Calculated properties

hexagonal Ag₂In (space group P6₃/mmc, no. 194) | LDA | D(E) averaged from about 0.2 eV below to about 0.2 eV above EF: 0.264 states/eV per atom
tetragonal Th₂Ag (space group I4/mcm, no. 140), on the lattice of Th2Cu | r²SCAN | D(E) averaged from about 0.2 eV below to about 0.2 eV above EF: 0.991 states/eV per atom
SnNiPF (space group P4/mmm) | LDA | D(E) averaged from about 0.2 eV below to about 0.2 eV above EF: 1.125 states/eV per atom | mean carrier speed at the Fermi energy: 2.147 10⁵ m/s | spin polarization around the Fermi energy: -80.03 % | largest on-site spin moment: 0.690 μ_B
cubic Ac₂ZnPb (space group Fm3̄m, no. 225) | LDA | D(E) averaged from about 0.2 eV below to about 0.2 eV above EF: 0.955 states/eV per atom | mean carrier speed at the Fermi energy: 3.502 10⁵ m/s